r2SCAN meta-GGA run on Mo (molybdenum) [No. 229], Al-C pair (Al on Mo's site and interstitial C), 108-site supercell, 2.22 Å apart, sharing 4 host neighbours, C beside 5 Mo finished: closest C-Mo contact = 1.93 angstrom